Ir2InO6 (P-31m), neutral He interstitial, 27-atom cell by PBEsol -> electronic DOS in a window of about ±0.4 eV centered on the Fermi energy 0.694 states/eV per atom, spin polarization P close to the Fermi level -1.70 %, total magnetic moment per cell 2.648 μ_B, maximum site-projected spin moment 0.220 μ_B
Pd2BiO4 (P-1), Sn substituting for Bi, 1 in 4 by LDA (remark: doubtful: it includes the strain energy of another functional's geometry) -> substitutional energy -0.01 eV
orthorhombic SnO₂ (Pnma) by MACE-MPA-0 (machine-learned potential) -> ΔE_f -1.69 eV/atom; vs experiment: SnO2 (rutile, P42/mnm): formation enthalpy = -138.8 kcal/mol, or -2.006 eV/atom
monoclinic Ca₃YHf₂As₆ (C2/m), (010) surface plane, 17.8 Å slab by MS0 -> electronic DOS in a window of about ±0.2 eV centered on the Fermi energy 0.317 states/eV per atom